HSE06-D3//r²SCAN+rVV10 run on SiMeCl3 adsorbed on hydroxylated monoclinic HfO2(-111), with 2.3 terminal OH and 2.3 bridging OH per nm², coverage 0.76 per nm², intact (remark: not checked against measurements; at best metastable, as a reacted form is lower in r2SCAN+rVV10) finished: binding energy to the surface (negative if bound) = -1.50 eV
HSE06-D3//r²SCAN+rVV10 run on CH4 adsorbed on amorphous SiO2 with 2.1 OSiMe3 and 2.1 OH per nm², coverage 0.69 per nm², intact (remark: not checked against measurements; one small patch, and a learned potential made the glass; the surface is metastable, as it has a lower form) finished: binding energy to the surface (negative if bound) = -0.21 eV
rev-vdW-DF2//r²SCAN+rVV10 run on hexafluoroacetylacetone (enol) adsorbed on Si(100)-(2×1), with one Cl on each dimer atom, coverage 0.85 per nm², intact (remark: not checked against measurements) finished: binding energy to the surface (negative if bound) = -0.35 eV
r²SCAN+rVV10//rev-vdW-DF2 run on (CH3)3CNH2 on tetragonal WSi2(112) with Si termination (remark: the same calculation in rev-vdW-DF2 missed its lab check) finished: ΔE_ads (negative for stable adsorption) = -1.57 eV, ΔE_f (vs. CH4(g), NH3(g), H2(g)) = 1.36 eV
RPBE-D3//r²SCAN+rVV10 run on H2O adsorbed at the bare (100) facet of MgO, coverage 0.71 per nm², intact finished: binding energy to the surface (negative if bound) = -0.56 eV
r²SCAN+rVV10 run on SF6 on rutile TiO2(110) with a fluorinated surface of 5.2 terminal and 5.2 bridging F per nm², coverage 0.87 per nm², intact (remark: not checked against measurements; depends on the slab's thickness; the surface is metastable, as it has a lower form) finished: binding energy to the surface (negative if bound) = -0.27 eV
r²SCAN+rVV10 in VASP run on NMe3 adsorbed on bare Ru(0001), coverage 0.99 per nm², intact (remark: this method missed its lab check) finished: binding energy to the surface (negative if bound) = -1.55 eV
RPBE//rev-vdW-DF2 run on cyclo[CH2CH2CH2CH2CH2] on Si-terminated PtSi(011) (axes b < a < c) (remark: the same calculation in rev-vdW-DF2 missed its lab check) finished: ΔE_ads (negative for stable adsorption) = 0.26 eV, energy of formation from CH4(g) and H2(g) = 4.36 eV
RPBE//rev-vdW-DF2 run on adsorbed AlI on NiAl(110) (mixed Al/Ni termination, Cl precoverage 7.5 nm⁻²), 0.94 nm² cell (remark: the same calculation in rev-vdW-DF2 missed its lab check on clean surfaces) finished: ΔE_ads (negative for stable adsorption) = -2.44 eV, E_ads − E_ads(clean surface), positive if weaker = -0.39 eV
RPBE//rev-vdW-DF2 run on CH2NH adsorbed on the (10-12) facet of TaSi2 with Si as the terminating layer (remark: the same calculation in rev-vdW-DF2 missed its lab check; the surface itself rearranges) finished: ΔE_ads (negative for stable adsorption) = -1.19 eV, ΔE_f (vs. CH4(g), NH3(g), H2(g)) = 1.27 eV
rev-vdW-DF2 run on SiH4* on Si-terminated C54-TiSi2(111) (remark: this method missed its lab check; a pose with a barely broken bond is lower; some starts fell apart, so it may be short-lived) finished: ΔE_ads (negative for stable adsorption) = -0.20 eV
RPBE-D3//r²SCAN+rVV10 run on TiF4 on fluorinated alpha-Al2O3(0001) with 15.3 bridge-bonded F per nm², coverage 0.73 per nm², intact (remark: not checked against measurements) finished: binding energy to the surface (negative if bound) = -0.24 eV
RPBE//rev-vdW-DF2 run on SiH3F/Ir(211) adsorption system (remark: the same calculation in rev-vdW-DF2 missed its lab check; some starts fell apart, so it may be short-lived) finished: ΔE_ads (negative for stable adsorption) = 0.18 eV, ΔE_f (vs. HF(g), SiH4(g), H2(g)) = -0.80 eV
optB88-vdW//rev-vdW-DF2 run on cyclo[C(CHCH3)CHCHCHCH] adsorbed on Si-terminated CoSi2(111) precovered with 16.1 Si per nm², 1.49 nm² cell (remark: the same calculation in rev-vdW-DF2 missed its lab check on clean surfaces) finished: ΔE_ads (negative for stable adsorption) = -2.08 eV
RPBE-D3//r²SCAN+rVV10 run on acetic acid adsorbed on hydroxylated hexagonal La2O3(0001), with 10.0 OH per nm², coverage 0.83 per nm², intact (remark: not checked against measurements; one of several forms of this termination; the surface is metastable, as it has a lower form; at best metastable, as a reacted form is lower in r2SCAN+rVV10; a bond of the surface opens) finished: binding energy to the surface (negative if bound) = -0.37 eV
HSE06-D3//r²SCAN+rVV10 run on NH3/m-ZrO2(-111) (clean surface), coverage 0.75 per nm², intact finished: binding energy to the surface (negative if bound) = -1.30 eV